DFT results

r2SCAN+U run on double perovskite MnNiLu₂O₆ finished: elastic tensor component C11 = 312 GPa, elastic tensor component C12 = 155 GPa, elastic tensor component C13 = 125 GPa, elastic tensor component C22 = 351 GPa, elastic tensor component C23 = 150 GPa, elastic tensor component C33 = 301 GPa
r2SCAN+rVV10 run on GeAsS (No. 52) finished: average net Bader charge per Ge atom = 0.90 e, average net Bader charge per As atom = -0.15 e, average net Bader charge per S atom = -0.75 e
r2SCAN run on GaPd₁₄Cr (No. 123) finished: electron occupation of the 3d subshell per chromium atom = 4.8, band center ε_3d − EF of occupied Cr states = -1.88 eV, electron occupation of the 4d subshell per palladium atom = 9.3, band center ε_4d − EF of occupied Pd states = -2.62 eV, electron occupation of the 4s subshell per gallium atom = 1.1, band center ε_4s − EF of occupied Ga states = -7.06 eV
r2SCAN run on Pt₉CoFe₂ (No. 123) finished: net magnetization = 0.00 μ_B/atom